Calculated properties

Task: estimate the rev-vdW-DF2 result for the band of the symmetric As-H stretch of AsH2 bonded to Si (one mode per cell) at the reacting site after the step AsH3(g) → AsH2* + H* (at the two atoms of one dimer (bare Si and bare Si)) on bare Si$_{0.75}$Ge$_{0.25}$(001)-2×1 (slab model with a cell area of 2.4 nm²) (remark: the product may have lower forms).
Answer: ω$_{harm}$ 2037 cm-1

Task: estimate the PBEsol ΔSCF on r2SCAN+rVV10 geometries result for a C atom (in a molecule with no bond to the surface; bonded to 2 H and 2 C; one of 2 alike) of intact adsorbed 3-hexyne on hydroxylated alpha-phase Al$_2$O$_3$ (0001) with 15.3 × 10¹⁴ bridging OH groups per cm² (adsorption density 0.73 nm⁻²).
Answer: C 1s binding energy (referenced to the vacuum level of the adsorbate-free surface, calibrated to one measured line) 290.21 eV

Q: What does RPBE//r2SCAN+rVV10 give for the reaction C(CH3)3* → H* + CH2C(CH3)2(g) (β-hydride elimination; the group's β H atom goes to the Ga atom that bore the alkyl) at two bonded surface atoms (Ga-C(CH3)3 and bare As) on otherwise clean (110)-oriented GaAs surface (1.35 nm² simulation cell) (remark: not checked against measurements; a higher saddle may lie on the way; a lower path may exist; the saddle covers only a later part of the step; the saddle covers only part of the step; the surface rearranged as it relaxed)?
A: The reverse barrier from the adsorbed products is 0.24 eV.

Task: estimate the DD-RSH-CAM result for K at the Mg position in cubic ordered Mg$_{0.125}$Zn$_{0.875}$Se (space group F$\bar{4}$3m, #216) (alloy with ordered site occupancies) (remark: a charge may not be stable; this method missed its lab check on levels).
Answer: zero-phonon line (ZPL) for electron capture at q = 0 2.22 eV, d$_{FC}$ (electron capture, initial charge state 0) 0.29 eV, average phonon energy for electron capture in charge state 0 20 meV, classical barrier for nonradiative electron capture in the 0 charge state 3.28 eV, PL band maximum ħω_max for radiative capture of a CBM electron in charge state 0 1.94 eV and emission bandwidth at room temperature for electron capture by a center of charge 0 0.29 eV

Task: estimate the HISS result for Mn on Hf's site in HfSiO4 (space group I41/amd) (net spin 3 μB at charge 0 and 4 μB at charge -1) (remark: such values missed their lab check).
Answer: emission bandwidth at 0 K for electron capture by a center of charge 0 0.69 eV

Task: estimate the HSE result for O on N's site next to interstitial H in beta-Si3N4 (space group P63/m) (on the N site with 3 Si neighbours at a mean 1.73 Å, net spin 1 μB at charge -1 and 0 μB at charge -2, in a metastable form at charge -2) (remark: one charge is never the lowest (negative U); the pair isn't bound at some charges).
Answer: ΔQ in the one-dimensional configuration coordinate diagram (-1/-2) 2.64 amu^½ Å and ΔR$_{max}$ between charge states -1 and -2 0.28 Å

Q: What does r²SCAN give for interstitial H in amorphous In-Sn oxide (In:Sn = 5:1) (charge -1, as a hydroxyl whose O is bonded to Sn at 2.09 Å, In at 2.19 Å, with the next O 1.51 Å from H) (remark: a learned potential made the glass; this method's wavenumbers just missed their lab check)?
A: The harmonic wavenumber of the O–H stretching mode is 2719 cm-1, the d(O–H) is 1.011 Å and the Bader charge of the hydrogen atom is 0.61 e.

Q: What does optB88-vdW//rev-vdW-DF2 give for the reaction CCO* → C2* + O* on Ir(100) (remark: not checked against measurements)?
A: The ΔE$_{rxn}$ (species adsorbed separately) is 0.93 eV.

Task: estimate the r²SCAN result for an O atom (bonded to 1 In and 2 Zn; to 1 In and 3 Zn without the defect; 3.00 Å from the defect) at an O vacancy holding two H (charge +2; as one H on metal and a hydroxyl; the missing O was bonded to 1 In and 3 Zn; nearest metals In at 1.9 Å, Zn at 2.2 Å, Zn at 2.2 Å, Zn at 2.3 Å and In at 3.3 Å) in amorphous InZnO_x (In/Zn = 1/3) (remark: such values missed their lab check; a learned potential made the glass).
Answer: ¹⁷O quadrupolar coupling constant C_Q 4.37 MHz and quadrupolar asymmetry 0.30

Q: What does LDA give for Janus monolayer Sn$_2$SeTe of SnS type with Sn–Se in the top sublayer and Sn–Te in the bottom sublayer (nonpolar reference, at the polar phase's lattice) (remark: not checked against measurements)?
A: The E − E$_{polar}$ is 11.55 meV per 4-atom cell.

Task: estimate the GGA-PBEsol result for cubic platinum dialuminide (space group Fm$\bar{3}$m, #225) (fluorite phase, (001)[110] shear deformation with the remaining strain components free to relax).
Answer: true (Cauchy) shear stress when sheared by 1.4% 0.67 GPa, true (Cauchy) shear stress when sheared by 3.5% 1.59 GPa and true (Cauchy) shear stress when sheared by 7% 3.21 GPa

Task: estimate the r2SCAN on r2SCAN+rVV10 geometries result for a C atom (in C4H10Al; bonded to 3 H and C; one of 2 alike) of reacted AlEt3 (split into C4H10Al (on Hf and O) and C2H5 (on Hf)) on clean m-HfO$_2$(001) (adsorption density 0.95 nm⁻²) (remark: the surface is metastable, as it has a lower form; other products may be lower).
Answer: ground-state q$_{Bader}$(C) 0.08 e, Bader charge on C in the core-hole state, including the charge of the hole -1.05 e, adsorbate's uptake of Bader electrons in response to core ionisation (overstates the charge transfer) 0.12 and spread of the C 1s initial-state shifts across like atoms (highest minus lowest) 0.07 eV

Task: estimate the HSE06-D3(BJ)//r2SCAN+rVV10 result for the etch step (*Si)GeCl3 + H(g) → *Si• + GeHCl3(g) (H• breaking the last Ge-Si back bond, from the Ge side; once the site has reacted with 2 Cl2) on dimerized Si$_{0.5}$Ge$_{0.5}$(100)-(2×1) with all dimer atoms singly capped by chlorine (at a site with one Ge that starts bonded to Cl at 2.18, Cl at 2.18, Cl at 2.20, Cl at 2.77 and Si at 2.53 Å, whose 2.53 Å bond breaks, 1.22 nm² cell) (remark: not checked against measurements; includes the strain of a crowded layer; one random arrangement of the alloy).
Answer: reactant adsorption energy (negative if bound) -0.02 eV and overall reaction energy at the best site identified (reactants and products both separated) -3.11 eV

Q: What does HSE give for an Au–Sb defect pair (Au$_{Si}$–Sb$_{Si}$) in diamond cubic silicon (charge -1, spin 1/2, about Cs symmetry, nucleus: Si with 3 Si at 2.32 to 2.37 Å and 1 Au at 2.37 Å, 2.37 Å from the atom with the most spin, mean of 2 alike) (remark: the isotropic part lacks core polarization)?
A: The ²⁹Si isotropic hyperfine coupling constant is -109 MHz and the ²⁹Si anisotropic HFCC A$_{aniso}$ (A∥ = A$_{iso}$ + 2A_aniso) is -21.8 MHz.

Q: What does HSE give for Al on Si's site next to interstitial H in Si2N2O (space group Cmc21) (in its lowest form at each charge) (remark: not checked against measurements)?
A: The formation energy change ΔE$_{form}$ of the defect in charge state 0 for a -1.5% hydrostatic change in cell volume is 53 meV, the formation energy change ΔE$_{form}$ of the defect in charge state 0 for a +1.5% hydrostatic change in cell volume is -68 meV, the change in defect formation energy at -2% biaxial strain in the (001) plane for charge state 0 is 81 meV, the change in defect formation energy at +2% biaxial strain in the (001) plane for charge state 0 is -200 meV, the strain-induced shift in formation energy for charge state q = 0, uniaxial stress along [100], ε = -1% is 29 meV and the strain-induced shift in formation energy for charge state q = 0, uniaxial stress along [100], ε = +1% is -37 meV.

Task: estimate the r2SCAN+rVV10 result for a surface Zn atom (bonded to 4 O; 1.2 Å below the adsorbate-free surface's top heavy atom) beside intact adsorbed H2S on (0001) face of wurtzite-structure ZnO after hydroxylation, carrying 5.6 OH bridges per nm² (adsorption density 0.92 nm⁻²) (remark: the slab has an unscreened polarization field; at best metastable, as a reacted form is lower; a bond of the surface opens).
Answer: min. Zn-O bond distance 1.92 Å and d$_{max}$(Zn–O) 2.03 Å

Task: estimate the r2SCAN+rVV10//rev-vdW-DF2 result for the reaction Mo((CH3)3CN)2(N(CH3)2)2(g) + 2 SiH4(g) → MoSi2(s) + (CH3)3CNH2(g) + CH3C(CH2)CH3(g) + 2 CH3NCH2(g) + 9/2 H2(g) + 1/2 N2(g) (remark: this method missed its lab check, putting depositions too far uphill).
Answer: reaction energy (electronic) 0.77 eV, reaction free energy at 200 °C with each gas at 1 bar -3.49 eV, reaction free energy at 300 °C with each gas at 1 bar -4.28 eV and reaction free energy at 400 °C with each gas at 1 bar -5.08 eV

Task: estimate the PBE0-D3(BJ)//ωB97X-D3(BJ) result for the gas-phase EI fragmentation pathway Fe(CO)$_4$(PF$_3$) + e⁻ → [Fe(CO)$_3$(PF$_3$)]⁺ + CO + 2e⁻ (remark: not checked against measurements; the double hybrid and the other functionals disagree; a ground state's spin is unsure).
Answer: thermochemical reaction threshold ΔE(0 K) 8.98 eV

Task: estimate the HSE06 + transition-state theory with r2SCAN prefactors result for H_i defect in amorphous In-W oxide, cation ratio In:W = 5:1 (165-atom model no. 5) (remark: a learned potential made the glass; the activation energy is too high, to judge by measurements on In-Ga-Zn oxides).
Answer: base-10 logarithm of the defect diffusivity in cm²/s at 100 °C, Fermi energy at the conduction band edge, with trapping at charge -1 -15.4, base-10 logarithm of the defect diffusivity in cm²/s at 200 °C, Fermi energy at the conduction band edge, with trapping at charge -1 -12.5, base-10 logarithm of the defect diffusivity in cm²/s at 300 °C, Fermi energy at the conduction band edge, with trapping at charge -1 -10.6 and base-10 logarithm of the defect diffusivity in cm²/s at 400 °C, Fermi energy at the conduction band edge, with trapping at charge -1 -9.3

Task: estimate the DD-r2SCAN result for interstitial O in hexagonal La2O3 (space group P-3m1) (net spin 0 μB at charge 0 and 1 μB at charge -1, in a metastable form at charge -1) (remark: one charge is never the lowest (negative U); such values missed their lab check).
Answer: vertical photoionisation energy for electron release from charge state -1 1.62 eV

Task: estimate the rev-vdW-DF2 result for an ordered monolayer of the sulfonic acid C8H18O3S (R-SO3H → RSO3* + ½ H2, R = octyl) on clean Rh(111) (molecules packed at 4.6 per nm², 2 to a cell) (remark: not checked against measurements).
Answer: energy of reaction per attached molecule starting from the unfunctionalised substrate and the gas (negative if downhill) -1.72 eV, ΔE$_{rxn}$ per unit area (vs uncoated surface + gas, negative if exothermic) -7.9 eV/nm² and work function of the bare surface 5.46 eV

Q: What does r2SCAN+rVV10//rev-vdW-DF2 give for H$_2$ on the Si-terminated (111) surface of NiSi$_2$ precovered with 9.5 Cl/nm² (periodic surface cell of 1.15 square nanometres) (remark: the same calculation in rev-vdW-DF2 missed its lab check on clean surfaces; the surface itself rearranges)?
A: The adsorption energy (negative values indicate binding) is -0.04 eV and the E$_{ads}$ − E$_{ads}$(clean surface), positive if weaker is 0.00 eV.

Q: What does r2SCAN+rVV10 give for the antipolar Pbca phase of ZrO$_2$ with La substituted on 6.25% of the cation sites and 1.56% of the O sites vacant for charge compensation (Zr$_{30}$La$_2$O$_{63}$ SQS supercell, one configuration, matched to the polar phase's (001) plane at -3% biaxial strain, own lowest-energy orientation)?
A: The Q$_{Bader}$(La), mean is 2.13 e, the Q$_{Bader}$(Zr), mean is 2.68 e and the Q$_{Bader}$(O), mean is -1.34 e.

Task: estimate the LAK with a full core hole on r2SCAN geometries result for an O atom (neighbours Ga at 1.85 Å (which has 5 O), Ga at 2.02 Å (5 O), In at 2.19 Å (6 O), In at 2.31 Å (6 O)) in amorphous InGaO_x (In/Ga = 1/1) (no defects, quench #8, broadening = 1 eV, energy calibrated to expt. ZnO peak) (remark: such values missed their lab check; a learned potential made the glass).
Answer: rising-edge energy at 0.25 Mb in the O K-edge absorption spectrum 532.79 eV, O K-edge XAS intensity-weighted average energy (IWAE, 528–548 eV) 538.57 eV, O K-edge NEXAFS peak position (1st of 2) 534.4 eV and energy of the 2nd of 2 maxima in the oxygen K-edge X-ray absorption spectrum 543.9 eV

Task: estimate the HSE06 ΔSCF on r2SCAN geometries result for an O atom (of a hydroxyl; neighbours Ga at 1.97 Å (which has 5 O), In at 2.15 Å (6 O), Zn at 2.21 Å (5 O); H at 0.997 Å; 1.0 Å from the defect) at interstitial H (charge +1; as a hydroxyl; nearest metals Zn at 2.5 Å, Ga at 2.6 Å, In at 2.6 Å, Ga at 2.8 Å and Ga at 2.8 Å) in a-InGaZnO (In:Ga:Zn = 1:4:1) (remark: a learned potential made the glass; includes a lasting rearrangement of the glass; without the cell's charged background, about 0.2 eV higher per unit of positive charge).
Answer: O 1s chemical shift in binding energy, referenced to the average of all O sites in the defect-free film 1.17 eV

Q: What does HISS give for a B–Fe defect pair (B$_{Ga}$–Fe$_{Ga}$) in hexagonal gallium nitride (spin state with total moment 5 μB for defect charge 0 and 4 μB for defect charge -1) (remark: such values missed their lab check)?
A: The E$_{rel}$ (q = 0, from the q = -1 geometry) is 0.63 eV, the electron–phonon coupling strength (Huang–Rhys factor) in charge state 0, from the geometry of charge state -1 is 9.1, the effective vibrational energy ħΩ of the charge 0 state along the 0/-1 configuration coordinate is 65 meV, the E$_{rel}$ (q = -1, from the q = 0 geometry) is 0.62 eV, the electron–phonon coupling strength (Huang–Rhys factor) in charge state -1, from the geometry of charge state 0 is 9.4 and the effective vibrational energy ħΩ of the charge -1 state along the 0/-1 configuration coordinate is 61 meV.

Q: What does PBE0-D3(BJ) on r2SCAN+rVV10 geometries give for the reaction Si-O + NH3 → Si-NH2 + H-O of one molecule with one Si-O bond in Y$_2$Si$_2$O$_7$ glass (attack at the Si of one SiO4 unit, 1.67 Å bond taken as typical, leaving O shared by 2 Si with a bridging angle of 123°) (remark: barely checked against measurements; a learned potential made the glass; other bonds change too; probably about 0.2 eV too low, to judge by coupled cluster on molecules; the search is unsure in glasses with a metal; includes the molecule's move from another atom, where it may react more easily)?
A: The activation energy E$_a$ from the lowest-energy pre-reaction state at the bond is 0.62 eV.

Q: What does harmonic transition-state theory on optB88-vdW//rev-vdW-DF2 give for the reaction AlH(CH3)2* → AlH(CH3)* + CH3* on Al/Ir-terminated IrAl(110) precovered with 3.9 Al per nm² (1.02 nm² cell) (remark: the same calculation in rev-vdW-DF2 missed its lab check on clean surfaces' barriers; the saddle is mainly another motion than the bond's breaking)?
A: The log10 of the reaction probability per incident gas molecule at 300 °C is 0.0.

Task: estimate the r2SCAN with semicore states result for a Zn atom (bonded to 4 O at 1.90 to 2.03 Å) (the lower in coupling of 2 such) in amorphous In-Zn oxide (In:Zn = 1:1) (defect-free, quenched sample 5) (remark: such values missed their lab check; a learned potential made the glass).
Answer: ⁶⁷Zn quadrupolar coupling constant C_Q 17.7 MHz

Task: estimate the r2SCAN-D4//ωB97X-D3(BJ) result for the prereaction complex for the insertion SiH$_2$Cl$_2$(g) + GeH$_2$(g) → GeH$_3$SiHCl$_2$(g) (total electron spin 0) (remark: not checked against measurements).
Answer: ΔH_298 with respect to the isolated reactants -42.5 kJ mol⁻¹

Task: estimate the B3LYP-D4/C-PCM result for the second transition state in the aqueous cleavage of the Ge-Ge bond of Ge(OH)3-GeH3 (a cluster model of germanium) by NH2O⁻ (3 further explicit waters, etchant at 1 mol/L, associative path; at this point: Ge-Ge breaks).
Answer: distance between the central Ge and the leaving Ge 3.395 Å and magnitude of the imaginary frequency ν‡ 80 cm-1

Task: estimate the RPBE ΔSCF on r2SCAN+rVV10 geometries result for a Br atom (bonded to Ti, and to Ti of the surface; Br-Ti 2.52 Å, Br-surface Ti 2.58 Å; one of 2 alike) of intact adsorbed TiBr4 on bare C54-TiSi2(001) (coverage 0.64 per nm²) (remark: its lab check passed, but had no case like this; the thin slab distorts; the surface is metastable, as it has a lower form; partly dissociated, with a bond stretched by over 18%).
Answer: Br 3d5/2 binding energy (referenced to the Fermi level, calibrated to one measured line) 69.48 eV